Calculated properties

monoclinic Li3Mn2SiTe6 (space group C2) / DFT (r2SCAN) / volume 30.1 Å³/atom